Computed values

- acetylacetone (enol) adsorbed on amorphous SiO2 with 2.1 OSiMe3 and 2.1 OH per nm², coverage 0.69 per nm², intact: r2SCAN+rVV10 (remark: one small patch, and a learned potential made the glass; the surface is metastable, as it has a lower form; at best metastable, as a reacted form is lower in r2SCAN+rVV10) E$_{def}$,surf 0.21 eV, adsorbate deformation energy 0.02 eV, interaction energy (E$_{int}$) of the distorted fragments, adsorbate and surface -0.97 eV, nonlocal correlation contribution to the adsorption energy (dispersion) -0.38 eV
- acetone adsorbed on Si0.5Ge0.5(100)-(2×1), with one H on each dimer atom, non-dissociative adsorption, θ = 0.82 nm⁻²: r2SCAN+rVV10 (remark: one random arrangement of the alloy; at best metastable, as a reacted form is lower in r2SCAN+rVV10) E$_{def}$,surf 0.01 eV, adsorbate deformation energy 0.01 eV, interaction energy (E$_{int}$) of the distorted fragments, adsorbate and surface -0.39 eV, nonlocal correlation contribution to the adsorption energy (dispersion) -0.23 eV
- OsO$_4$ adsorbed on the bare (111) facet of Cu, non-dissociative adsorption, θ = 1.14 nm⁻²: r2SCAN+rVV10 E$_{def}$,surf 0.22 eV, adsorbate deformation energy 3.06 eV, interaction energy (E$_{int}$) of the distorted fragments, adsorbate and surface -4.79 eV, nonlocal correlation contribution to the adsorption energy (dispersion) -0.48 eV, ΔZPE_ads -0.06 eV, highest adsorbate harmonic frequency 998 cm-1
- AlMe3 adsorbed on chlorinated monoclinic HfO2(-111), with 2.3 terminal Cl and 6.9 bridging Cl per nm², coverage 0.76 per nm², intact: r2SCAN+rVV10 E$_{def}$,surf 0.04 eV, adsorbate deformation energy 0.10 eV, interaction energy (E$_{int}$) of the distorted fragments, adsorbate and surface -0.74 eV, nonlocal correlation contribution to the adsorption energy (dispersion) -0.29 eV
- atomic Cl adsorbed on fluorinated α-Al2O3(0001), with 5.1 terminal F and 5.1 bridging F per nm², coverage 0.73 per nm²: r2SCAN+rVV10 E$_{def}$,surf 0.35 eV, interaction energy (E$_{int}$) of the distorted fragments, adsorbate and surface -0.94 eV, nonlocal correlation contribution to the adsorption energy (dispersion) -0.15 eV, ΔZPE_ads 0.02 eV, highest adsorbate harmonic frequency 165 cm-1
- ZrCl$_4$ on clean β-Mo$_2$N(001), non-dissociative adsorption, θ = 0.69 nm⁻²: r2SCAN+rVV10 (remark: the surface is metastable, as it has a lower form) E$_{def}$,surf 0.55 eV, adsorbate deformation energy 2.73 eV, interaction energy (E$_{int}$) of the distorted fragments, adsorbate and surface -7.62 eV, nonlocal correlation contribution to the adsorption energy (dispersion) -0.80 eV, ΔZPE_ads 0.04 eV, highest adsorbate harmonic frequency 308 cm-1
- O3 adsorbed on bare Ni(111), coverage 1.20 per nm², intact: r2SCAN+rVV10 (remark: a lower site may have been missed; at best metastable, as a reacted form is lower in r2SCAN+rVV10) E$_{def}$,surf 0.25 eV, adsorbate deformation energy 1.49 eV, interaction energy (E$_{int}$) of the distorted fragments, adsorbate and surface -5.33 eV, nonlocal correlation contribution to the adsorption energy (dispersion) -0.25 eV, ΔZPE_ads 0.01 eV, highest adsorbate harmonic frequency 751 cm-1
- SiH4 adsorbed on Pt(111), with a quarter layer of O in fcc hollows (2×2), coverage 0.94 per nm², intact: r2SCAN+rVV10 (remark: at best metastable, as a reacted form is lower in r2SCAN+rVV10) E$_{def}$,surf 0.00 eV, adsorbate deformation energy 0.00 eV, interaction energy (E$_{int}$) of the distorted fragments, adsorbate and surface -0.32 eV, nonlocal correlation contribution to the adsorption energy (dispersion) -0.21 eV, ΔZPE_ads 0.02 eV, highest adsorbate harmonic frequency 2222 cm-1
- AlMeCl2 adsorbed on TiN(111), with a full layer of NH in the places of the next N, non-dissociative adsorption, θ = 1.08 nm⁻²: r2SCAN+rVV10 (remark: an idealized termination) E$_{def}$,surf 1.03 eV, adsorbate deformation energy 1.05 eV, interaction energy (E$_{int}$) of the distorted fragments, adsorbate and surface -3.77 eV, nonlocal correlation contribution to the adsorption energy (dispersion) -0.43 eV
- NH3 adsorbed on Ge(100)-(2×1), with one Cl on each dimer atom, coverage 0.78 per nm², intact: r2SCAN+rVV10 E$_{def}$,surf 0.30 eV, adsorbate deformation energy 0.00 eV, interaction energy (E$_{int}$) of the distorted fragments, adsorbate and surface -0.76 eV, nonlocal correlation contribution to the adsorption energy (dispersion) -0.19 eV, ΔZPE_ads 0.10 eV, highest adsorbate harmonic frequency 3523 cm-1
- Si(nPr)Cl3 adsorbed on Si(100)-(2×1), with one OH and one H on each dimer, and every OH on the same side of the row, non-dissociative adsorption, θ = 0.85 nm⁻²: r2SCAN+rVV10 E$_{def}$,surf 0.02 eV, adsorbate deformation energy 0.00 eV, interaction energy (E$_{int}$) of the distorted fragments, adsorbate and surface -0.52 eV, nonlocal correlation contribution to the adsorption energy (dispersion) -0.33 eV
- ZnEt2 adsorbed on bare InP(110), non-dissociative adsorption, θ = 0.68 nm⁻²: r2SCAN+rVV10 E$_{def}$,surf 0.42 eV, adsorbate deformation energy 1.59 eV, interaction energy (E$_{int}$) of the distorted fragments, adsorbate and surface -3.20 eV, nonlocal correlation contribution to the adsorption energy (dispersion) -0.45 eV